Simulation summary

- HCOOH* dissociating to HCO* + OH* on Ir(111) carrying 1.9 preadsorbed (EtCp) per square nanometre, lateral cell area: 1.61 nm²: rev-vdW-DF2 (remark: this method missed its lab check on clean surfaces' barriers) energy barrier for the surface reaction from the adsorbed initial state 0.31 eV, reverse reaction barrier with respect to separately adsorbed products 0.26 eV
- bond-breaking step (CH3)3CNH2* → (CH3)3CNH* + H* on chlorine-precovered molybdenum (110), 8.0 Cl nm⁻², lateral cell area: 1.12 nm²: r²SCAN+rVV10//rev-vdW-DF2 (remark: the same calculation in rev-vdW-DF2 missed its lab check on clean surfaces' barriers; the layer rearranges into a higher form than its reference, and a lower one may exist) energy barrier for the surface reaction from the adsorbed initial state 1.08 eV, E_a,app (from the gas-phase reactant) 0.71 eV, TS energy shift, covered minus clean surface, gas-referenced 1.52 eV